- Ta2Si in I4/mcm, (110) surface plane: r²SCAN γ_surf 3.06 J m-2
- orthorhombic ScLaO3 in Pnma, (121) surface plane: r²SCAN γ_surf 1.25 J m-2
- ScZnKTe3 in Cmcm, (011) surface plane: r2SCAN+rVV10 γ_surf 0.42 J m-2
- Al10Os2Lu in Cmcm, (100) surface plane: r²SCAN γ_surf 1.41 J m-2